DFT results

1. FeSi-type RuSi (001) surface [#198], film thickness 11.8 Å: PBEsol work function Φ 4.74 eV